DFT results

MnHf$_3$CN$_3$ in Pm$\bar{3}$m, cubic
functional: r2SCAN meta-GGA
remark: the magnetic order is undecided
net magnetic moment: 0.56 μB per atom